Calculated properties

Calculations on the reaction Ti-O + H2 → Ti-H + H-O of one molecule with one Ti-O bond in SrTiO$_3$ (amorphous) (for one 1.98 Å Ti–O bond chosen for a low-energy transition state, attacked Ti bonded to 5 O, leaving O bonded to 3 Ti and 1 Sr at 96°, 107° and 156° to that bond) with rev-vdW-DF2 on r²SCAN+rVV10 geometries (remark: the same calculation in r2SCAN+rVV10 missed its lab check on reaction energies; a learned potential made the glass; other bonds change too; the search is unsure in glasses with a metal; reducing the cations instead may be far more favourable; the attacked bond doesn't fully break) yield an energy change on reaction, starting from the free gas and the gas-free glass (negative when favoured) of 0.36 eV.

With r²SCAN+rVV10, we obtain for a neutral Bi atom on Si's site in hydrogen-covered Si(001) (2×1 reconstruction, lateral strain −3.0%) (slab area 2.22 nm² per cell) a Hirshfeld charge of the Bi atom (in the second atomic layer) of 0.14 e and a Hirshfeld charge of the Bi atom (in the top atomic layer, without that site's H) of 0.13 e.

With r²SCAN with semicore states, we obtain for an O atom (bonded to 3 Ga at 1.82 to 2.12 Å) in amorphous In-Ga-O with In:Ga = 1:5 (non-defective cell, melt-quench realization 3) (remark: such values missed their lab check; a learned potential made the glass; the sign means little, as η is near 1) a ¹⁷O quadrupole coupling constant (C_Q) of 5.28 MHz.

Calculations on antipolar orthorhombic (Pbca) Hf0.5Zr0.5O2 with La on 3.12% of the cation sites and P on 3.12% of the cation sites (stress-free, one quasi-random Hf15Zr15LaPO64 cell) with PBEsol (remark: not checked against measurements) yield a min(a$_{pc}$, b$_{pc}$, c$_{pc}$) of 5.025 Å, a b$_{pc}$ (a$_{pc}$ ≤ b$_{pc}$ ≤ c$_{pc}$) of 5.098 Å and a maximum pseudocubic lattice parameter of 5.262 Å.

With DD-PBE0 on HSE06 geometries, we obtain for a defect pair of the Be interstitial and B substituting for Ga in hexagonal gallium nitride (charge +1, spin 1/2, about Cs symmetry, nucleus: Ga with 4 N at 1.93 to 2.08 Å, 2.5 Å from the atom with the most spin, mean of 2 alike) (remark: this charge is never the stable one; the isotropic part lacks core polarization) an A$_{iso}$(⁶⁹Ga) of -61.3 MHz and a b(⁶⁹Ga) (axial hf term, A∥ = a + 2b) of 9.98 MHz.

With optB88-vdW//rev-vdW-DF2, we obtain for the bond-breaking step CH$_3$CH$_2$OH* → CH$_3$CHOH* + hydrogen adatom on ruthenium (0001) with a preadsorbed C$_2$H$_5$ density of 4.9 nm⁻² (cell cross-section 1.02 nm^2) (remark: not checked against measurements; the layer has a lower arrangement that the search missed; the search may have missed a lower arrangement of the layer) a ΔE$_{rxn}$ (species adsorbed separately) of 0.32 eV.

With RPBE on rescaled PBEsol geometries, we obtain for an atomic Br adsorbate on the (100)-oriented surface of copper (space group Fm$\bar{3}$m, #225) (surface: vicinal (9 $\bar{1}$ 1) (no reconstruction), step-edge direction: [011], terrace width: 11.4 Å, coverage: 1 Br per 7.6 Å of step, adsorption site: step, coordination: 2 Cu (step edge) + 2 Cu (terrace)) (remark: not checked against measurements) an E − E(most stable terrace site) of -0.06 eV.

With RPBE-D3//r²SCAN+rVV10, we obtain for pyridine adsorbed on bare amorphous Al2O3 (not dissociated, surface concentration 0.90E14 cm-2) (remark: not checked against measurements; one small patch, and a learned potential made the glass; a bond of the surface opens) an adsorption energy (negative if bound) of -1.50 eV.

Calculations on Ca diffusion via vacancies in titanium disilicide (space group Cmcm, #63) (Si-site substitution plus Si vacancy, a < c < b cell convention) with optB86b-vdW on r²SCAN geometries (remark: not checked against measurements) yield a vacancy–solute binding energy, positive for attraction of 1.42 eV.

With RPBE on r²SCAN geometries, we obtain for La diffusion via vacancies in Ni$_2$Al$_3$ intermetallic (space group P$\bar{3}$m1, #164) (replacing aluminum, with an aluminum-site vacancy as its partner) (remark: the same calculation in r2SCAN missed its lab check) an activation energy of diffusion at a fixed vacancy concentration of -0.27 eV.

With r²SCAN+rVV10, we obtain for the reaction Ge-Se + CH3OH → Ge-OCH3 + H-Se of one molecule with one Ge-Se bond in amorphous GeSe (at one 2.4 Å bond picked as typical, with the attacked Ge bonded to 2 Se and 2 Ge, and the leaving Se to 2 Ge at an angle of 96° to the bond, at the transition state) (remark: a learned potential made the glass) a QTAIM charge of the attacked Ge center of 0.82 e, a partial charge (Bader) on the leaving Se of -0.38 e, an atoms-in-molecules (AIM) net charge of the molecule's oxygen of -1.18 e and a net Bader charge on the transferring H of 0.22 e.

With optB86b-vdW on r²SCAN geometries, we obtain for Sn substituting for Ti in titanium nitride (space group Fm$\bar{3}$m, #225) (remark: not checked against measurements) a dissolution energy of Sn with elemental bulk Sn and Ti as reference states of 6.93 eV.

Calculations on interstitial O in HfZrO4 (space group Pc) (net spin 0 μB at charge 0 and 1 μB at charge -1) with HISS (remark: a lower electronic state was found; one charge is never the lowest (negative U); such values missed their lab check) yield an E(q = 0, R$_{eq}$ of q = -1) − E(q = 0, R$_{eq}$ of q = 0) of 3.43 eV, a Huang–Rhys factor in charge state 0, starting from the geometry of charge state -1 of 54, a ħΩ (charge 0, 0/-1 configuration coordinate) of 63 meV and a ħΩ (charge -1, 0/-1 configuration coordinate) of 44 meV.

With r2SCAN, we obtain for an O atom (bonded to 2 Ga and 1 Zn; 2.71 Å from the defect) at interstitial H (charge -1; as H on metal; nearest metals Ga at 1.6 Å, Zn at 2.6 Å, Ga at 2.8 Å, Zn at 2.9 Å and In at 3.0 Å) in amorphous mixed oxide of indium, gallium and zinc in the atomic proportions 1:2:1 (remark: not checked against measurements; a learned potential made the glass; usually not the lowest form at this charge; includes a lasting rearrangement of the glass; without the cell's charged background, about 0.2 eV higher per unit of positive charge; with the core hole its sign may differ) an O 1s binding energy shift in the initial-state approximation, relative to the O mean in the pristine film of -0.28 eV and a ΔE$_B$(O 1s, initial state) with respect to the same site in the defect-free cell of -0.15 eV.

Calculations on a 6-atom Ag cluster on Mo(110), with half a layer of O in threefold hollows (2×1) (lowest heaped or upright form) with r²SCAN+rVV10 yield a shortest Ag-Ag distance in the cluster of 2.67 Å, a min. distance to a surface oxygen atom of 2.38 Å, a Bader charge transfer from the cluster to the support (positive when the cluster loses electrons) of 0.03 e, a μ$_{spin}$(cluster), Hirshfeld of 0.0 μ_B and an E$_{adh}$ (vs. isolated cluster at its as-adsorbed geometry, positive if bound) of 7.73 eV.

With DD-PBE0, we obtain for interstitial H in non-crystalline Sn-Zn oxide of metal ratio Sn:Zn = 1:2 (remark: a learned potential made the glass; not checked against measurements; some of its traps are shallow in r2SCAN, and may ionise in a larger cell) a σ of ε(+1/-1) over sites of 0.26 eV, a site-to-site standard deviation of the +1/-1 thermodynamic transition level, allowing any energy-lowering hop in each charge state of 0.24 eV and a standard deviation of ε(+1/-1) across sites (hydride only for q = -1) of 0.26 eV.

Calculations on La substituting for Zr in zircon-type ZrSiO$_4$ (charge -1, atom: O with 1 Si at 1.60 Å, 1 Zr at 2.16 Å and 1 La at 2.32 Å, 2.3 Å from the defect) with HSE06 ΔSCF on r²SCAN geometries (remark: such values missed their lab check) yield an O 1s BE shift vs. pristine crystal of -0.66 eV.

With ωB97M-V/SMD//B3LYP-D4, we obtain for TS2 for cleavage of the Ga–P bond of the GaP model cluster Ga(OH)$_2$(H$_2$O)-PH$_2$ by H$_3$PO$_4$ in water (6 further explicit waters, etchant at 1 mol/L, a path on which the metal first binds the new group; at this point: H transfer) a Ga(central)–P(leaving) Wiberg index of 0.77, a net atomic charge of the gallium centre from intrinsic atomic orbitals of 1.12 e and an IAO partial charge of the leaving phosphorus atom of 0.03 e.

With ωB97M-V//r²SCAN+rVV10, we obtain for the reaction O-GaEt2* + H2O → O-GaEt(OH)* + C2H6 (co-reactant's ligand exchange; following O-H* + GaEt3 → O-GaEt2* + C2H6; the grafted Ga is bonded to one O and one OH of the surface) on hydroxylated bixbyite In$_2$O$_3$(111) with 3.4×10¹⁴ cm⁻² bridging OH groups (periodic surface cell, 1.78 nm²) (remark: not checked against measurements) an adsorption energy before reaction (negative if bound) of -1.09 eV, a net reaction energy including product desorption, from separated reactants to separated products of -0.77 eV, a reaction energy for the lowest-energy site found, between separated reactants and separated products of -1.11 eV, a product-complex energy relative to the separated reactants (products adsorbed, not yet desorbed) of -1.10 eV and a desorption energy of the gas-phase product of 0.33 eV.

Calculations on a Zn atom (bonded to 4 O; 2.88 Å from the defect) at an O vacancy (charge +2; the missing O was bonded to 2 Ga and 1 Zn; nearest metals Ga at 2.0 Å, Ga at 2.4 Å, Zn at 2.9 Å, Ga at 3.0 Å and Zn at 3.7 Å) in amorphous Ga-Zn-O with Ga:Zn = 2:1 with HSE06 on r²SCAN geometries (remark: such values missed their lab check; a learned potential made the glass; includes a lasting rearrangement of the glass) yield a ⁶⁷Zn C_Q of -17.2 MHz.

Calculations on the reaction NiCp(NO)* → Ni(NO)* + (Cp)* on Ni/Si-terminated NiSi(111) precovered with 5.2 Cl per nm² (cell cross-section 1.16 nm^2) with harmonic transition-state theory on rev-vdW-DF2 (remark: this method missed its lab check on clean surfaces' barriers; the layer rearranges into a higher form than its reference, and a lower one may exist; the saddle has no imaginary mode on a rigid slab; the surface itself rearranges; the search may have missed a lower arrangement of the layer; a lower path may have been missed; DFT didn't follow the whole path; may be too fast, as any rise to the separated fragments isn't counted) yield a lg(k$_{fwd}$/s⁻¹) at 200 °C of -8.7, a lg(k$_{fwd}$/s⁻¹) at 300 °C of -5.0 and a lg(k$_{fwd}$/s⁻¹) at 400 °C of -2.4.

With r²SCAN with half a core hole, we obtain for an O atom (neighbours Ga at 1.89 Å (which has 5 O), Zn at 1.95 Å (4 O), In at 2.16 Å (6 O)) in non-crystalline InGaZnO$_4$ formed by cooling at 3 kelvin per picosecond (undefected host, quenched structure no. 8, broadening width 1 eV, energies corrected to reproduce the experimental peak in ZnO) (remark: not checked against measurements; a learned potential made the glass) a σ$_{peak}$ (O K-edge absorption, 1st of 3 peaks) of 0.85 Mb, a cross section at the 2nd of 3 maxima in the O K-edge NEXAFS of 0.93 Mb and an O K-edge XANES intensity at the top of peak 3 of 3 (as a cross section) of 0.46 Mb.

With PW6B95-D3(BJ)//ωB97X-D3(BJ), we obtain for the gas-phase abstraction Ir(Me-amd)(CO)2 + NH2 → Ir(CH3NC(CH2)NCH3)(CO)2 + NH3 (Me-amd: N,N'-dimethylacetamidinate) (remark: the same calculation in ωB97M-V missed its lab check on transition metals' reaction enthalpies) an enthalpy change of the reaction at 298 K of -50.5 kJ/mol.

With rev-vdW-DF2, we obtain for C on an outer site of N in free-standing monolayer MoSi2N4 (remark: a shallow level, mostly set by the cell's size; depends on the cell's size; such values missed their lab check) a (0/1-) defect level above the top of the valence band of 0.39 eV, a (0/1-) defect level below the bottom of the conduction band of 1.37 eV and an ε(0/-1) − E$_{vac}$ of -5.19 eV.

With PBE0-D3(BJ)/SMD//B3LYP-D4, we obtain for the aqueous hydrolysis of the Si-O bond of the silicon cluster model SiH$_2$(SiH$_3$)-OH (extra explicit H2O: 3, medium: pure water, mechanism: associative) (remark: this method missed its lab check; in ωB97M-V/SMD it lies below a neighboring minimum, so is no barrier from that side) a G(TS1) − ΣG(isolated reactants) at 25 °C (Si–O bond formation and 2 H transfers) of 81.7 kJ/mol and a ΔG‡ of TS2 (Si–O scission with 2 H transfers, 25 °C) measured from the separated reactants of 83.3 kJ/mol.

With r2SCAN, we obtain for cobalt aluminide (space group Pm$\bar{3}$m, #221) (under uniaxial tension along [211], all other stress components relaxed) (remark: run without spin, though a magnetic state lies lower at the highest stress) a transverse strain perpendicular to the loading direction and to [01$\bar{1}$] at 15% tensile strain of -0.9 %, a transverse strain perpendicular to the loading direction and to [01$\bar{1}$] at 17.5% tensile strain of -0.9 %, a transverse strain perpendicular to the loading direction and to [01$\bar{1}$] at 20% tensile strain of -0.8 % and a transverse strain perpendicular to the loading direction and to [01$\bar{1}$] at 22.5% tensile strain of -0.6 %.

Calculations on the reaction Ni(EtCp)2* → Ni(EtCp)* + (EtCp)* on Al/Ni-terminated NiAl(110) precovered with 4.9 C2H5 per nm² (cell cross-section 1.64 nm^2) with optB88-vdW//rev-vdW-DF2 (remark: the same calculation in rev-vdW-DF2 missed its lab check on clean surfaces' barriers; only an estimate, as no saddle converged) yield an energy barrier for the surface reaction from the adsorbed initial state of 1.83 eV and a saddle-point energy with respect to the gaseous reactant of 0.65 eV.

With LAK on r²SCAN geometries, we obtain for an O atom (bonded to 1 Ga and 2 Zn; 3.33 Å from the defect) at an O vacancy (charge 0; the missing O was bonded to 3 Ga; nearest metals Ga at 1.5 Å, Ga at 1.9 Å, Ga at 2.1 Å, Zn at 3.2 Å and Zn at 3.6 Å) in amorphous Ga-Zn oxide (Ga:Zn = 1:1) (remark: such values missed their lab check; a learned potential made the glass; includes a lasting rearrangement of the glass) a ¹⁷O quadrupole coupling constant (C_Q) of 4.13 MHz.

With r2SCAN, we obtain for Nb on Ti's site in RuTi (space group Pm-3m) (rich limits set by the pure elements or spontaneous vacancies, ignoring other compounds) (remark: not checked against measurements) a Nb impurity formation energy in the Ru-rich limit, referenced to bulk Nb of -0.66 eV and a Nb impurity formation energy in the Ti-rich limit, referenced to bulk Nb of 1.03 eV.

With transition-state theory on rev-vdW-DF2 with r²SCAN+rVV10's prefactor, we obtain for P_1 on bare monoclinic HfO$_2$($\bar{1}$11) (remark: the same calculation in r2SCAN+rVV10 missed its lab check on barriers) a single-path hopping rate in the most favorable direction at 25 °C of 9.6e-08 s⁻¹, a single-path hopping rate in the most favorable direction at 100 °C of 0.00086 s⁻¹, a single-path hopping rate in the most favorable direction at 250 °C of 28 s⁻¹ and a single-path hopping rate in the most favorable direction at 400 °C of 8800 s⁻¹.

Calculations on HCOOH(ads) → HCO(ads) + OH(ads) on EtCp-precovered Rh(211) (1.7 (EtCp) per nm²) (cell cross-section 1.78 nm^2) with RPBE//rev-vdW-DF2 (remark: the clean surface's cell may differ in width) yield a ΔΔE_TS (covered − clean, each vs. gas phase) of 0.00 eV.

Calculations on Be on Si's site next to interstitial O in 4H-SiC (space group P63mc) (4H polytype, charge -1, spin 1/2, on the quasi-cubic site of Si, about Cs symmetry, nucleus: Be with 1 O at 1.78 Å and 3 C at 1.82 to 1.92 Å, part of the defect, 2.47 Å from the atom with the most spin) with HSE06 yield a p-orbital spin population in the atom's PAW sphere of -0.001 electrons.